Simulation summary

At the r2SCAN level, LaRuRhSi<sub>2</sub> (I-4m2, No. 119) shows a calculated E<sub>g</sub> of 0.0 eV.

At the HSE06 level, Hf3Fe4As4 (Pm) shows a calculated E<sub>g</sub> of 0.0 eV.